DFT results

Within a collision-limit estimate on r2SCAN-D4//PBE0-D3(BJ), the gas-phase reaction RhCl(CO)2 → RhCl(CO) + CO (remark: not checked against measurements; spin-orbit coupling is treated only roughly) is found to have a log₁₀ of the upper-bound high-pressure-limit rate coefficient in s⁻¹ at 200 °C of -7.3, a log₁₀ of the upper-bound high-pressure-limit rate coefficient in s⁻¹ at 300 °C of -3.0 and a log₁₀ of the upper-bound high-pressure-limit rate coefficient in s⁻¹ at 400 °C of 0.0.